an isolated pair of neutral Y and Xe atoms, lowest electronic state found, classical scattering by the repulsive part of the potential, by centre-of-mass energy
functional: scalar-relativistic CCSD(T)
remark: not checked against measurements; less sure, as one determinant describes the pair poorly
diffusion cross-section Q⁽¹⁾ at E = 100 eV: 6.14 Å²
diffusion cross-section Q⁽¹⁾ at E = 300 eV: 3.66 Å²
diffusion cross-section Q⁽¹⁾ at E = 1000 eV: 1.93 Å²
diffusion cross-section Q⁽¹⁾ at E = 3000 eV: 1.02 Å²